[r2SCAN+rVV10] layered hexagonal (held flat) AlN with Lu on 50% of the cation sites, stress-free, one quasi-random Al24Lu24N48 cell (remark: not checked against measurements): unit-cell edge length a = 3.580 Å, unit-cell parameter c = 4.551 Å
[ωB97M-V//r2SCAN+rVV10] H/Si(001)-(2×1), H-covered everywhere but the reaction site, reaction NH3(g) → NH2* + H* (dissociative adsorption) at the two atoms of one dimer (bare Ge and bare Ge), 2.36 nm² cell (remark: r2SCAN+rVV10 missed its lab check on barriers): activation barrier from the adsorbed state = 1.41 eV, ΔETS with reactants at infinite separation as reference = 0.19 eV, backward reaction barrier = 1.53 eV
[RPBE//rev-vdW-DF2] bond scission of adsorbed CH3OH that gives CH3* and OH* on the Si-terminated (110) surface of Mo3Si: activation energy from the adsorbed reactant = 1.40 eV, transition-state level on the energy profile, with the gas-phase reactant as zero = 1.26 eV
[ωB97X-D3(BJ)] gas-phase formation of Mo(CH3)Cl3 and Al(CH3)2Cl from MoCl4 and Al(CH3)3 via ligand exchange: newly formed Mo–C bond distance in product 1 = 2.06 Å, Mayer's bond order for the new molybdenum-carbon bond in the first-listed product = 1.14, Hirshfeld charge q(Mo) in the first product = 0.62 e, newly formed Al–Cl bond distance in product 2 = 2.11 Å, Mayer bond index for the Al-Cl bond formed in the second product = 1.14, net charge on Al in the second product from Hirshfeld population analysis = 0.58 e
[LAK on r2SCAN geometries] reduced-density amorphous InGaZnO4 (ρ = 5.53 g cm⁻³), Zn atom (bonded to 5 O; to 4 O without the defect; 2.91 Å from the defect) at interstitial H (charge +1; as a hydroxyl; nearest metals Ga at 2.3 Å, Zn at 2.6 Å, Zn at 2.9 Å, Zn at 3.6 Å and Zn at 3.6 Å) (remark: such values missed their lab check; a learned potential made the glass; includes a lasting rearrangement of the glass): ⁶⁷Zn quadrupole coupling C_Q (eQV_zz/h) = -26.9 MHz
[HISS] Si dangling bond (backed by two N and one O) with added F near the interface of Si4O5N2 on Si(001), 4.1 Å into the amorphous Si4O5N2 from interface 1 (remark: one site in one model; shallow levels aren't counted; a lower structure may be missing): defect charge stable across the Si bandgap = 0.00 e
[PBE0-D3(BJ)] gaseous SiPh(NMe2)3: interatomic distance between the central silicon atom and the carbon atom of the ligand = 1.875 Å, interatomic distance between the central silicon atom and the nitrogen atom of the ligand = 1.718 Å, IAO atomic charge at the Si centre = 1.40 e, q(Si) of the central atom from Bader analysis = 3.09 e
[RPBE//rev-vdW-DF2] atomic Cl adsorbed on Mo(321) precovered with 16.2 Si per nm², 1.11 nm² cell (remark: the same calculation in rev-vdW-DF2 missed its lab check on clean surfaces; the surface itself rearranges): adsorption energy, with more negative values meaning stronger binding = -3.18 eV, shift in adsorption energy vs. the clean surface (positive if weaker) = 1.09 eV
[HSE06 hybrid DFT] a Si dangling bond (backed by three Si) near the interface of Hf0.5Zr0.5O2/SiO2 on Si(001), 0.6 Å into the Si from interface 1, the upper (001) face of Si against SiO2 (remark: one site in one model; one charge is only metastable; this method failed its lab check): optical (vertical) transition level ε_opt(+1→0) above the valence band edge of Si = 0.33 eV, reorganization energy in the final charge state, q = +1 → 0 = 0.33 eV, ΔQ (+1/0) = 3.3 amu^½ Å
[RPBE//rev-vdW-DF2] WCl adsorbed on W(110) (remark: the same calculation in rev-vdW-DF2 missed its lab check; some starts fell apart, so it may be short-lived): E_form (ref. W(s), HCl(g), H2(g)) = -0.59 eV
[r2SCAN meta-GGA] the Σ81 (778)[1-10] symmetric tilt grain boundary in bcc Ta (remark: this method missed its lab check; a lower structure may exist; may depend on the cell's size): interfacial energy of the grain boundary = 1.344 J/m^2, ΔV/A = 0.20 Å
[transition-state theory on r2SCAN+rVV10 (no better than guessing on published processes)] bare Ru(0001) versus amorphous Si3N4 with 4.3 F and 4.3 NH per nm², initial uptake of tricarbonyl(trimethylenemethane)ruthenium after the inhibitor (dimethylamino)trimethylsilane (100 Pa; a full layer wherever it stays), precursor at 10 Pa (remark: this method missed its lab check on sticking probabilities; first steps on ideal surfaces, not a film's selectivity; one patch of a glass that a learned potential made; the slab has a lower form; this approach missed its lab check on selectivity; uptake on Ru(0001) is rough; uptake on fluorinated Si3N4 may be too low): log10 of the uptake rate on Ru(0001) over that on fluorinated Si3N4 (150 °C) = 0.3
[ωB97M-V//ωB97X-D3(BJ)] gas-phase formation of TaClF4 and TiCl3F from TaF5 and TiCl4 via ligand exchange (remark: not checked against measurements): ΔH_rxn at 298 K = 4.7 kJ/mol, reaction free energy ΔG at 100 °C and 1 bar = -2.8 kJ/mol, reaction free energy ΔG at 200 °C and 1 bar = -4.9 kJ/mol, reaction free energy ΔG at 300 °C and 1 bar = -7.0 kJ/mol, reaction free energy ΔG at 400 °C and 1 bar = -9.1 kJ/mol
[LAK ΔSCF on r2SCAN geometries] amorphous Ga-Zn oxide (Ga:Zn = 1:2), O atom (neighbours Ga at 1.85 Å (which has 4 O), Zn at 1.97 Å (3 O), Zn at 2.06 Å (3 O), Zn at 2.09 Å (5 O); 2.75 Å from the defect) at an O vacancy (charge 0; the missing O was bonded to 1 Ga and 2 Zn; nearest metals Ga at 1.5 Å, Zn at 1.6 Å, Zn at 2.0 Å, Ga at 3.1 Å and Zn at 3.6 Å) (remark: not checked against measurements; a learned potential made the glass): O 1s core-level shift (CLS) from the mean O binding energy in the pristine film = -0.40 eV
[dielectric-dependent range-separated hybrid r2SCAN] single S interstitial in the interior of a freestanding, 2% biaxially tensile-strained 2H-MoS2 monolayer (remark: the same atoms are lower as another defect; such values missed their lab check): (+/0) charge transition level above the VBM = 0.71 eV, (+/0) charge transition level below the CBM = 1.53 eV, (+1/0) transition level referenced to vacuum = -5.80 eV
[RPBE + defect scattering theory] MoSi2 (I4/mmm), Zn on Mo's site (remark: not checked against measurements; only the initial slope, as a whole at.% may add far less; may not be converged with the cell's size): Tr(Δρ0)/(3c) (c → 0) = 142 μΩ cm per at.%